Calculated properties

ZnO, point defect C_O, charge +4, C relaxed off the site, like an interstitial beside a vacancy
functional: r2SCAN
remark: rough, as an atom is too loosely held to be harmonic
C–O stretching force constant for the nearest O among the neighbors of C and of its initial site: 99.8 eV/Å²
C–Zn stretching force constant for the nearest Zn among the neighbors of C and of its initial site: 2.3 eV/Å²
longitudinal force constant between C and each of the 2nd to 3rd nearest Zn atoms neighboring it or its starting site: -0.2 eV/Å²
radial force constant for the 4th shortest C–Zn contact (counting Zn atoms neighbouring C or its unrelaxed site): 0.1 eV/Å²